At the r2SCAN+rVV10 level, the reaction Ga-O + H2O → Ga-OH + H-O of one molecule with one Ga-O bond in amorphous Ga2O3 (at one 1.82 Å bond picked as typical, with the attacked Ga bonded to 4 O, and the leaving O to 3 Ga at angles of 119° and 133° to the bond, before the molecule comes) (remark: a learned potential made the glass) shows a Bader charge of the attacked Ga of 1.94 e and a Bader charge of the leaving O of -1.31 e. At the HSE06+rVV10 on r2SCAN+rVV10 geometries level, Na adatom on free-standing 1H-MoS2 monolayer with a Mo monovacancy (remark: the same calculation in r2SCAN+rVV10 missed its lab check) shows a binding energy (at its deepest site, against the free atom, positive if bound) of 3.34 eV, an energy relative to the free atom (at the transition state for passing through) of -2.54 eV, an energy relative to an adatom on the pristine sheet (at its deepest site) of -1.88 eV and an energy relative to an adatom on the pristine sheet (at the transition state for passing through) of -1.08 eV. According to PBE0-D3(BJ)/SMD//B3LYP-D4 with 12 explicit outer waters, the aqueous equilibrium [Co(H2O)6]²⁺ + C2H7NO ⇌ [Co(C2H7NO)(H2O)4]²⁺ + 2 H2O (ligand, in any protonation state: ethanolamine) (remark: the same calculation in ωB97M-V/SMD missed its lab check; the method's mean absolute error on like measurements is 2.2 log units) has a log10 of the binding constant at 25 °C of 4.9. According to rev-vdW-DF2 on r2SCAN+rVV10 geometries, one V atom on free-standing pristine monolayer h-BN (remark: the same calculation in r2SCAN+rVV10 missed its lab check) has a binding energy (at its deepest site, against the free atom, positive if bound) of 0.77 eV and an energy relative to the free atom (at the transition state for passing through) of 3.85 eV. At the r2SCAN+rVV10 level, a ferroelectric orthorhombic (Pca2_1) ZrO2 (001) film sandwiched between short-circuited LaO-terminated LaNiO3(001) electrodes (8 cation planes thick, cubic perovskite LaNiO3 strained to fit the film, abrupt single-domain model, polarization counted from cubic fluorite, planes counted from the interface that the polarization points away from) (remark: not checked against measurements; the electrode is strained by up to 5.7%; an electrode reconstructed) shows a mean cation Bader charge in cation plane 7 of 2.68 e and a mean cation Bader charge in cation plane 8 of 2.66 e. According to RPBE, cobalt (space group Fm-3m) (ferromagnetically ordered) has a bulk modulus (uniform strain with no internal relaxation) of 189 GPa. At the CCSD(T)//PBE0-D3(BJ) level, the gas-phase reaction [BCl2(OH)]2 → 2 BCl2(OH) (remark: not checked against measurements; the dimer is a loose pair) shows a dissociation enthalpy at 298 K of 22.4 kJ/mol. At the r2SCAN level, diplatinum silicide (space group I4/mmm) ([110] tensile deformation with full transverse and shear relaxation) shows a transverse strain (perpendicular to the load and to [001], at 1% tensile strain) of 0.0 %, a transverse strain (perpendicular to the load and to [001], at 1.75% tensile strain) of 0.0 % and a transverse strain (perpendicular to the load and to [001], at 2.1% tensile strain) of 0.0 %. At the PBEsol ΔSCF on r2SCAN+rVV10 geometries level, a C atom (in CH3; bonded to 3 H, and to 2 Ir of the surface) of reacted BMe3 (split into C2H6B (on Ir) and CH3 (on Ir)) on pristine iridium (111) substrate (coverage = 0.98/nm2) (remark: not checked against measurements; other products may be lower) shows a core-level C 1s binding-energy shift (relative to C bonded to 3 H and B in gaseous BMe3, after adding the adsorbate-free surface's work function) of -0.21 eV. According to r2SCAN, La2O3 (space group P-3m1) (A-type structure, in shear on (11-20) along [0001], other stresses relaxed) (remark: the indices depend on the axes' setting, which may be turned 180° about c from the usual one) has a volume change (at 1.4% shear strain) of 0.0 %, a volume change (at 3.5% shear strain) of 0.2 %, a volume change (at 7% shear strain) of 0.8 %, a volume change (at 10.5% shear strain) of 1.8 %, a volume change (at 14% shear strain) of 3.0 % and a volume change (at 17.5% shear strain) of 4.4 %. At the transition-state theory on optB88-vdW//r2SCAN+rVV10 level, the reaction O-[C3H9Si]* + Mo(NMe2)4 → O-Mo(NMe2)3* + [C3H9Si]NMe2 (Mo(NMe2)4 = tetrakis(dimethylamido)molybdenum) at a full inhibitor layer of (dimethylamino)trimethylsilane (bound by SiMe3(NMe2) + H* → SiC3H9* + C2H7N; 2.8 per nm²) on amorphous SiO2 film surface with an areal OH density of 4.1/nm² (1.45 nm² supercell, gas pressure 10 Pa) (remark: not checked against measurements; its electronic state is in doubt; one patch of a glass that a learned potential made; the slab has a lower form; with estimated vibrations) shows a log10 of the net rate per site in s⁻¹, ignoring competing reactions (150 °C) of -30.2, a log10 of the net rate per site in s⁻¹, ignoring competing reactions (250 °C) of -25.4 and a log10 of the net rate per site in s⁻¹, ignoring competing reactions (350 °C) of -22.0. According to r2SCAN, the (11-24) symmetric tilt boundary about the [1-100] axis in hexagonal close-packed Re (remark: not checked against measurements) has a work of separation of 5.62 J/m².